Simulation summary

Task: estimate the HSE06 result for SrFeBi2O6 (R3).
Answer: calculated band gap 0.4 eV

In experiments on Ta2O5 (phase not stated), the band gap is 4.0 eV (n-type).
Task: estimate the CAM-B3LYP result for B-Ta2O5 (+2.25% uniaxial deformation along [100], cell otherwise fixed).
Answer: calculated band gap 7.6 eV